| formula | space group | method | remark | mixing energy relative to Cs2AuBi and K2AuBi in the Cmcm structure [meV atom⁻¹] |
|---|---|---|---|---|
| CsKAuBi | Ama2, No. 40 | LDA | - | 18.33 |
| Cs3KAu2Bi2 | Pm, No. 6 | LDA | doubtful: it relaxed to a cell whose proportions differ from the given one's by over 8% | 5.784 |